Calculated properties

When Al2Ba3GaIr3Sr3 (Cm) is calculated with optB86b-vdW, the density of states within about 0.4 eV of the Fermi energy is 0.837 states/eV per atom.
We ran PET-MAD-S 1.6 (machine-learned potential) on lanthanum yttrium lutetium nitride (LaY3Lu2N6) (C2) and found that its formation energy per atom is -1.9 eV per atom.
When a (1 0 0) slab of magnesium thallium chloride (MgTl2Cl4) (C2/m) (11.6 Å film) is calculated with HSE06, the theoretical minimum direct energy gap is 4.554 eV.
We ran HISS on a (0 0 1) slab of scandium nickel arsenide (ScNi4As2) (P42/mnm) (9.3 Å film) and found that its theoretical band-gap energy is 0.0 eV.
When a neutral zirconium interstitial (Zr_{i}) in zirconium monophosphide (R3m) (28-atom cell, P-rich) is calculated with SCAN (remark: doubtful: it includes the strain energy of another functional's geometry), the formation energy E_f is 6.9 eV.
When a neutral Se vacancy in CsAuSe2S (C2/c) (30-atom cell) is calculated with r2SCAN, the theoretical largest energy gap near the Fermi level is 1.368 eV and the theoretical gap between the highest occupied and lowest unoccupied levels is 1.368 eV.
When the (0 1 0) ordered Sc0.5Ga0.5N surface (C2/m) (6.2 Å film) is calculated with HSE12s (remark: doubtful: the cells may differ in a second way, such as a distortion that only some of them made, so their differences needn't come from the stated change), the conduction band minimum below the vacuum level is 2.8 eV.
We ran HSE06 on a silver substitutional on rhodium (Ag_{Rh}) (next to 3 Ir and 9 Rh) in Ir-Rh compound IrRh4 (R-3m) (1 in 28) and found that its ΔE_sub is 1.4 eV.
We ran MS1 on a neutral vacant tungsten site (Va_{W}) (site 2 of 2) in copper indium tungsten oxide (CuInW2O8) (P2) (24-atom cell) and found that its net spin magnetization integrated over the cell is 4 μ_B and its max. atomic spin moment ms is 0.918 μ_B.
When a neutral vacant cadmium site (Va_{Cd}) in cadmium mercury oxide (Cd2HgO3) (Cm) (30-atom cell) is calculated with LDA, the net spin magnetization integrated over the cell is 1.979 μ_B and the max. atomic spin moment ms is 0.262 μ_B.
We ran PET-OMat-S (machine-learned potential) on the La-Ce-Sn-Bi compound LaCe2Sn3Bi6 (C2/m) and found that its volume is 30 Å³/atom.
When a phosphorus substitutional on sulfur (P_{S}) (site 1 of 2) in a sheet of ordered MoSSe0.5Te0.5 (1 in 12) is calculated with PBEsol (remark: doubtful), the work function Φ is 5.1 eV.
When the Mo-W-Cr compound Mo3WCr9 (R3m) is calculated with PET-OMat-S (machine-learned potential), the isotropic aggregate VS is 2.642 km/s and the Debye characteristic temperature from elastic data is 376.8 K.
When the Sr-La-Y-Co compound SrLaY2Co (P2/m) is calculated with PBEsol, the density of states within about 0.4 eV of the Fermi energy is 1.207 states/eV per atom.
We ran r2SCAN+SOC on the (100) surface of La3B2N4 (Immm) (5.4 Å film) (remark: doubtful: the cells may differ in a second way, such as a distortion that only some of them made, so their differences needn't come from the stated change) and found that its work function Φ is 3.1 eV.
We ran HSE06 on a germanium substitutional on arsenic (Ge_{As}) (site 1 of 2) in ordered Ga0.5Al0.5As0.75Sb0.25 (Cmm2) (1 in 12) (remark: doubtful) and found that its ΔE_sub is 1.8 eV.
We ran OFR2 on neutral selenium on the sulfur site (Se_{S}) (next to 1 Mg and 3 Zn) in ordered Mg0.25Zn0.75S0.5Se0.5 (R3m) (32-atom cell, from the pure elements) (remark: doubtful: it includes the strain energy of another functional's geometry) and found that its formation energy E_f is 0.2 eV.
When the Sr-Pd-Zn compound Sr2Pd2Zn3 (C2/m) is calculated with MACE-MPA-0 (machine-learned potential) (remark: without LO-TO splitting), the highest Γ-point phonon frequency is 172 1/cm.
When magnesium scandium selenide spinel is calculated with LDA, the electron effective mass m* is 0.43 m₀.
We ran r2SCAN on As2Ni4Sb2Zr3 (I-42m) and found that its formation energy per atom is -0.8 eV per atom.
When a cobalt substitutional on platinum (Co_{Pt}) in Ta-Mo-Ru-Pt compound TaMoRu3Pt3 (P-6m2) (1 in 9) is calculated with r2SCAN, the density of states within about 0.4 eV of the Fermi energy is 0.611 states/eV per atom.
When the (11-20) AlCNNb surface (P3m1) (9.7 Å film) is calculated with r2SCAN, the surface energy per unit area is 1.6 J m⁻².
When Ce substituting for Nb in NbS (P3m1) (1 in 18) is calculated with HSE06, the density of states within about 0.4 eV of the Fermi energy is 0.546 states/eV per atom.
We ran r2SCAN on the (1 0 0) Ge2Si3Sn surface (I-4m2) (6.0 Å film, hydrogen-capped) and found that its surface energy referenced to the bulk and molecular H2 is 0.226 J m⁻².
When a neutral vacant hafnium site (Va_{Hf}) (site 1 of 2) in GeHf2O8Ti (Pmmm) (36-atom cell) is calculated with r2SCAN+D3(BJ), the net spin magnetization integrated over the cell is 4 μ_B and the max. atomic spin moment ms is 0.618 μ_B.
We ran r2SCAN+rVV10 on a (1 1 0) slab of manganese ruthenium iridium germanide (MnRuIrGe) (F-43m) (6.3 Å film) and found that its density of states within about 0.2 eV of the Fermi energy is 0.747 states/eV per atom, its DOS spin polarization near EF is 1.67 % and its max. atomic spin moment ms is 4.031 μ_B.
When ordered AgAl0.5Ga0.5STe (C2) is calculated with LDA (remark: doubtful: it includes the strain energy of another functional's geometry), the AgGaSTe–AgAlSTe mixing energy (I212121 endmembers as reference) is 0.384 meV/atom.
We ran r2SCAN+rVV10 on the neutral hydrogen interstitial (H_{i}) in TlSe-type InKS2 (32-atom cell, from the pure elements) and found that its formation energy E_f is 2.3 eV.
When Ba2HoNbO6 (Fm-3m) is calculated with HSE06, the max. atomic spin moment ms is 3.936 μ_B.
We ran PET-OMat-S+D3(BJ) (machine-learned potential) on BiS2Sb5Se4Te3 (P1) and found that its compression modulus is 34 GPa.
We ran DD-r2SCANH on a strontium substitutional on barium (Sr_{Ba}) (4-fold site) in palmierite-type Ba3Nb2O8 (1 in 6) and found that its theoretical largest energy gap near the Fermi level is 7.446 eV and its theoretical gap between the highest occupied and lowest unoccupied levels is 7.446 eV.
We ran optB86b-vdW on Ag3BiSe4 (Pmn21) and found that its density of states within about 0.4 eV of the Fermi energy is 0.572 states/eV per atom.